compound  symmetry  system  experiment  functional  remark  result
hexagonal IrSnZr  P$\bar{6}$2c, no. 190  -  -  DFT (r2SCAN)  -  states at the Fermi level per eV per atom of its element (Zr 4d) 0.59; states at the Fermi level per eV per atom of its element (Ir 5d) 0.31; states at the Fermi level per eV per atom of its element (Sn 5s) 0.016; states at the Fermi level per eV per atom of its element (Sn 5p) 0.20
NaAlSiO4  P213  -  -  DFT (r2SCAN)  -  mean electron effective mass 0.52 m_e
rhombohedral Mn$_{4}$S$_{8}$Sr  R$\bar{3}$m, no. 166  -  -  DFT (r2SCAN)  -  net magnetic moment 0.37 μB/atom
Li2Sr4Al2Ta2ON8  P21/c  -  -  DFT (r2SCAN)  -  mean electron effective mass 0.50 m_e
triclinic C$_{17}$H$_{18}$N$_{2}$O  P$\bar{1}$, no. 2  -  -  r2SCAN+rVV10  -  calculated band gap 2.19 eV
monoclinic Ca$_{2}$Ga$_{2}$Ir  C2/m, no. 12  -  -  DFT (r2SCAN)  -  volume 22.2 Å³/atom
tetragonal PdRu$_{2}$V  P4/mmm, no. 123  -  -  DFT (r2SCAN)  -  unscreened plasma energy of free electrons 6.10 eV; least unscreened plasma energy over polarisations 5.78 eV; lowest plasmon 9.56 eV; plasmonic quality −ε1/ε2 at 633 nm 0.21; sunlight absorbed by an opaque piece 28 %; daylight through a 10 nm film 7 %
tetragonal AsPd$_{2}$Rh$_{2}$Sb  P4mm, no. 99  -  -  DFT (r2SCAN)  elastically unstable  density 10.3 g/cm³
rhombohedral AgS$_{8}$Sn$_{3}$Tl$_{2}$  R3m, no. 160  Sn-119 Mossbauer data  -  r2SCAN+rVV10  -  isomer shift against CaSnO3 or SnO2 (Sn) 1.12 mm/s; quadrupole splitting (Sn) -0.31 mm/s; field gradient Vzz (Sn) 3.76 ×10²¹ V/m²; field gradient's asymmetry (Sn) 0.03
monoclinic O$_{9}$Sr$_{3}$Ti$_{2}$V  C2/m, no. 12  -  -  r2SCAN+U  -  mean Bader basin volume (Sr) 15.4 Å³; mean Bader basin volume (Ti) 6.6 Å³; mean Bader basin volume (V) 6.7 Å³; mean Bader basin volume (O) 12.4 Å³
rock-salt magnesium telluride  -  -  MgTe (wurtzite, P63mc): density = 3.85 g/cm³  r2SCAN+rVV10  -  shear modulus 35.3 GPa; Young's modulus 86.3 GPa; Poisson ratio 0.22; density 4.85 g/cm³; hydrostatic bulk modulus 51.8 GPa; universal anisotropy index 0.00
monoclinic CrF$_{5}$Zn  P2$_{1}$/c, no. 14  -  -  r2SCAN+U  -  volume 12.1 Å³/atom
yttrium hafnate pyrochlore  -  -  -  DFT (r2SCAN)  -  field gradient Vzz (Y) -10.1 ×10²¹ V/m²; field gradient's asymmetry (Y) 0.00; field gradient Vzz (Hf) 38.8 ×10²¹ V/m²; field gradient's asymmetry (Hf) 0.00; quadrupole coupling size (Hf) 3164 MHz; highest NQR line (Hf) 678 MHz
NaPu2Te3  Immm  -  -  r2SCAN+rVV10  -  site moments (Pu) 5.24 μB
Sc5S2  C2/c  -  -  DFT (r2SCAN)  -  interband ε2 (0.5 eV) 56; interband ε2 (0.75 eV) 40; interband ε2 (1 eV) 28; interband ε2 (1.25 eV) 22; interband ε2 (1.5 eV) 16; interband ε2 (2 eV) 12
triclinic C$_{24}$H$_{30}$Fe$_{4}$O$_{14}$  P$\bar{1}$, no. 2  -  -  r2SCAN+rVV10  -  bulk modulus 28 GPa